| formula | space group | case | theory | result |
|---|---|---|---|---|
| β-CNb₂ | - | - | DFT-r2SCAN | line resistivity at 8 nm linewidth and 300 K (square cross-section, r2SCAN with any spin-orbit coupling correction) 47.5 μΩ·cm; Drude momentum relaxation time of electrons at 300 K in r2SCAN, with any spin-orbit coupling correction included 13.2 fs; Ziman resistivity ρe-ph at T = 77 K (r²SCAN plus SOC correction, if any) 4.33 μΩ·cm; unscreened plasma frequency (r2SCAN, spin-orbit corrected where applicable) 3.13 eV; temperature coefficient of the phonon-limited resistivity at 300 K (r2SCAN, with any spin-orbit correction) 0.400 % per K; maximum-to-minimum directional resistivity ratio 1.41 |
| CLaZn | #12 | - | DFT-r2SCAN | line resistivity at 8 nm linewidth and 300 K (square cross-section, r2SCAN with any spin-orbit coupling correction) 67.9 μΩ·cm; Drude momentum relaxation time of electrons at 300 K in r2SCAN, with any spin-orbit coupling correction included 4.7 fs; Ziman resistivity ρe-ph at T = 77 K (r²SCAN plus SOC correction, if any) 13.35 μΩ·cm; unscreened plasma frequency (r2SCAN, spin-orbit corrected where applicable) 3.69 eV; phonon-limited TCR at 300 K 0.366 % per K; ratio of worst-direction to best-direction resistivity in r2SCAN, after any SOC correction 3.04 |
| Mo₇V | #123 | - | DFT-r2SCAN | line resistivity at 8 nm linewidth and 300 K (square cross-section, r2SCAN with any spin-orbit coupling correction) 15.8 μΩ·cm; Drude transport lifetime τtr at T = 300 K 14.4 fs; Ziman resistivity ρe-ph at T = 77 K (r²SCAN plus SOC correction, if any) 0.62 μΩ·cm; unscreened plasma frequency ωp from the r²SCAN functional 7.27 eV; temperature coefficient of the phonon-limited resistivity at 300 K (r2SCAN, with any spin-orbit correction) 0.389 % per K; ratio of worst-direction to best-direction resistivity in r2SCAN, after any SOC correction 1.05 |
| Ho3RuC4 | C2/m | spin-orbit: if heavy | DFT-r2SCAN | line resistivity at 8 nm linewidth and 300 K (square cross-section, r2SCAN with any spin-orbit coupling correction) 63.4 μΩ·cm |
| Cd₅Li₂ | #15 | - | DFT-r2SCAN | line resistivity at 8 nm linewidth and 300 K (square cross-section, r2SCAN with any spin-orbit coupling correction) 26.6 μΩ·cm; Drude momentum relaxation time of electrons at 300 K in r2SCAN, with any spin-orbit coupling correction included 11.1 fs; Ziman resistivity ρe-ph at T = 77 K (r²SCAN plus SOC correction, if any) 2.17 μΩ·cm; unscreened plasma frequency (r2SCAN, spin-orbit corrected where applicable) 6.31 eV; temperature coefficient of the phonon-limited resistivity at 300 K (r2SCAN, with any spin-orbit correction) 0.353 % per K; maximum-to-minimum directional resistivity ratio 1.20 |
| GeS₅Sc₅ | #12 | - | DFT-r2SCAN | line resistivity at 8 nm linewidth and 300 K (square cross-section, r2SCAN with any spin-orbit coupling correction) 44.3 μΩ·cm; Drude momentum relaxation time of electrons at 300 K in r2SCAN, with any spin-orbit coupling correction included 21.5 fs; Ziman resistivity ρe-ph at T = 77 K 2.32 μΩ·cm; unscreened plasma frequency (r2SCAN, spin-orbit corrected where applicable) 2.95 eV; temperature coefficient of the phonon-limited resistivity at 300 K (r2SCAN, with any spin-orbit correction) 0.401 % per K; ratio of worst-direction to best-direction resistivity in r2SCAN, after any SOC correction 1.26 |
| La3NiGa | C2/m | - | DFT-r2SCAN | line resistivity at 8 nm linewidth and 300 K (square cross-section, r2SCAN with any spin-orbit coupling correction) 229.1 μΩ·cm; Drude momentum relaxation time of electrons at 300 K in r2SCAN, with any spin-orbit coupling correction included 3.6 fs; Ziman resistivity ρe-ph at T = 77 K (r²SCAN plus SOC correction, if any) 61.65 μΩ·cm; unscreened plasma frequency (r2SCAN, spin-orbit corrected where applicable) 2.23 eV; temperature coefficient of the phonon-limited resistivity at 300 K (r2SCAN, with any spin-orbit correction) 0.340 % per K; maximum-to-minimum directional resistivity ratio 1.70 |
| C₂OTi₆ | #136 | - | DFT-r2SCAN | line resistivity at 8 nm linewidth and 300 K (square cross-section, r2SCAN with any spin-orbit coupling correction) 37.7 μΩ·cm; Drude momentum relaxation time of electrons at 300 K in r2SCAN, with any spin-orbit coupling correction included 12.9 fs; Ziman resistivity ρe-ph at T = 77 K (r²SCAN plus SOC correction, if any) 2.96 μΩ·cm; unscreened plasma frequency ωp from the r²SCAN functional 3.10 eV; temperature coefficient of the phonon-limited resistivity at 300 K (r2SCAN, with any spin-orbit correction) 0.434 % per K; ratio of worst-direction to best-direction resistivity in r2SCAN, after any SOC correction 1.84 |
| N₂ScTi₂ | #71 | - | DFT-r2SCAN | line resistivity at 8 nm linewidth and 300 K (square cross-section, r2SCAN with any spin-orbit coupling correction) 35.3 μΩ·cm; Drude momentum relaxation time of electrons at 300 K in r2SCAN, with any spin-orbit coupling correction included 11.6 fs; Ziman resistivity ρe-ph at T = 77 K (r²SCAN plus SOC correction, if any) 1.37 μΩ·cm; unscreened plasma frequency (r2SCAN, spin-orbit corrected where applicable) 3.98 eV; temperature coefficient of the phonon-limited resistivity at 300 K (r2SCAN, with any spin-orbit correction) 0.472 % per K; maximum-to-minimum directional resistivity ratio 1.36 |
| CMo₂PrSi₂ | #123 | - | DFT-r2SCAN | line resistivity at 8 nm linewidth and 300 K (square cross-section, r2SCAN with any spin-orbit coupling correction) 65.8 μΩ·cm; Drude momentum relaxation time of electrons at 300 K in r2SCAN, with any spin-orbit coupling correction included 6.1 fs; Ziman resistivity ρe-ph at T = 77 K (r²SCAN plus SOC correction, if any) 7.03 μΩ·cm; unscreened plasma frequency (r2SCAN, spin-orbit corrected where applicable) 3.90 eV; temperature coefficient of the phonon-limited resistivity at 300 K (r2SCAN, with any spin-orbit correction) 0.395 % per K; maximum-to-minimum directional resistivity ratio 1.12 |
| CoNdSi₂ | #63 | - | DFT-r2SCAN | line resistivity at 8 nm linewidth and 300 K (square cross-section, r2SCAN with any spin-orbit coupling correction) 29.1 μΩ·cm; Drude momentum relaxation time of electrons at 300 K in r2SCAN, with any spin-orbit coupling correction included 7.3 fs; Ziman resistivity ρe-ph at T = 77 K (r²SCAN plus SOC correction, if any) 5.54 μΩ·cm; unscreened plasma frequency (r2SCAN, spin-orbit corrected where applicable) 4.40 eV; temperature coefficient of the phonon-limited resistivity at 300 K (r2SCAN, with any spin-orbit correction) 0.367 % per K; ratio of worst-direction to best-direction resistivity in r2SCAN, after any SOC correction 4.75 |
| fluorite-type NiSi₂ | - | - | DFT-r2SCAN | line resistivity at 8 nm linewidth and 300 K (square cross-section, r2SCAN with any spin-orbit coupling correction) 23.1 μΩ·cm; Drude momentum relaxation time of electrons at 300 K in r2SCAN, with any spin-orbit coupling correction included 14.6 fs; Ziman resistivity ρe-ph at T = 77 K (r²SCAN plus SOC correction, if any) 1.43 μΩ·cm; unscreened plasma frequency (r2SCAN, spin-orbit corrected where applicable) 5.36 eV; temperature coefficient of the phonon-limited resistivity at 300 K (r2SCAN, with any spin-orbit correction) 0.391 % per K; ratio of worst-direction to best-direction resistivity in r2SCAN, after any SOC correction 1.00 |